We ran PET-MAD-S 1.6 (machine-learned potential) on Ba3Sr5Pb16 [Pm] and found that its GH is 12.57 GPa, its isotropic Young's modulus in the Voigt–Reuss–Hill (VRH) scheme is 32.47 GPa, its Poisson's ratio (Voigt–Reuss–Hill average) is 0.291, its polycrystalline P-wave velocity is 2.291 km/s, its S-wave velocity of the polycrystalline material is 1.243 km/s and its Debye temperature from elastic constants is 125.7 K. When Ca4La2AlInO2 [I4/mmm] is calculated with HSE06 hybrid DFT, the bulk elastic modulus is 60 GPa. When Y2ScInN4 [No. 123] (-1.5% biaxial strain in the (001) plane) is calculated with r2SCAN+D3(BJ), the energy relative to the unstrained structure is 7.657 meV/atom and the mean in-plane normal stress in the tension-positive convention is -6.379 GPa. We ran r2SCAN meta-GGA on Ta5VN6 [No. 174] and found that its ΔEf is -1.3 eV atom⁻¹. We ran HSE06+D3(BJ) on BiRhI6 [C2] (remark: without LO-TO splitting) and found that its highest optical phonon frequency at Γ is 214 1/cm. When InSi2 [No. 166] is calculated with HSE12s, the volume is 21 Å³ per atom. When AgAu2PS4 [No. 121] is calculated with PET-OMat-S+D3(BJ) (machine-learned potential) (remark: without LO-TO splitting), the highest optical phonon frequency at Γ is 444 1/cm. We ran rVV10 on HfZr2SSe5 [No. 8] and found that its ΔEf is -1.4 eV atom⁻¹.